Calculations on the (201) facet of ScZr3N4 in Cmmm, no. 65 with DFT-r2SCAN yield a surface energy of 1.6 J/m².
Calculations on the (111) facet of ThMn4Al8 in I4/mmm, no. 139 with DFT-r2SCAN yield a surface energy of 1.5 J/m².
With DFT-r2SCAN, we obtain for the (231) facet of Cr4Al in I4/m, no. 87 a surface energy of 2.6 J/m².
With r2SCAN+rVV10, we obtain for the (010) facet of Ga3SiCN3 in Pm, no. 6 a surface energy of 2.5 J/m².
With DFT-r2SCAN, we obtain for the (10-10) facet of ReRu3 in P63/mmc, no. 194 a surface energy of 3.0 J/m².
With DFT-r2SCAN, we obtain for the (001) facet of ErTiSb in I4/mmm, no. 139 a surface energy of 0.9 J/m².
With DFT-r2SCAN, we obtain for the (201) facet of Pr2MgSi2 in P4/mbm, no. 127 a surface energy of 1.1 J/m².
Calculations on the (021) facet of Ir32In15AlB32 in C2/m, no. 12 with DFT-r2SCAN yield a surface energy of 1.6 J/m².
With DFT-r2SCAN, we obtain for the (40-3) facet of La2Co in C2/m, no. 12 (NM calculation) a surface energy of 0.7 J/m².
Calculations on the (100) facet of Tc3Fe13 in Amm2, no. 38 with DFT-r2SCAN yield a surface energy of 2.6 J/m².
Calculations on the (11-20) surface of Fe3Al2Ge in P63/mmc with r2SCAN+rVV10 yield a surface energy of 2.0 J/m².
With DFT-r2SCAN, we obtain for the (131) surface of TmAuAl2 in Cmcm a surface energy of 1.4 J/m².
With DFT (LDA), we obtain for the (001) surface of Ti4TaN4 in I4/m a surface energy of 1.9 J/m².
With r2SCAN+rVV10, we obtain for the (112) surface of Hg2I3Br in Cm a surface energy of 0.2 J/m².
Calculations on the (041) surface of TiS5 in Cmcm with r2SCAN+D4 yield a surface energy of 0.2 J/m².
Calculations on the (130) surface of CaLu2O4 in Cmcm with DFT-r2SCAN yield a surface energy of 1.1 J/m².
Calculations on the (120) facet of MgZnS2 in Pna21, no. 33 with r2SCAN+rVV10 yield a surface energy of 0.7 J/m².
With DFT-r2SCAN, we obtain for the (01-12) surface of NaBa3TaO6 in R-3c a surface energy of 0.9 J/m².
With DFT-r2SCAN, we obtain for the (211) surface of ScCu2 in I4/mmm a surface energy of 1.7 J/m².
Calculations on the (11-2) facet of Y5Mo2O12 in C2/m, no. 12 with DFT-r2SCAN yield a surface energy of 1.0 J/m².
With DFT-PBEsol, we obtain for the (21-30) surface of Zr2Ni3Si in P63/mmc (no spin) a surface energy of 2.4 J/m².
Calculations on the (11-26) facet of Ti9O2N4 in P-3c1, no. 165 with DFT-r2SCAN yield a surface energy of 2.3 J/m².
With DFT-r2SCAN, we obtain for the (100) facet of MoRh16Pt7 in Cm, no. 8 a surface energy of 2.5 J/m².
Calculations on the (10-3) surface of Na2Ni3O5 in P-1 with r2SCAN+U+rVV10 yield a surface energy of 0.9 J/m².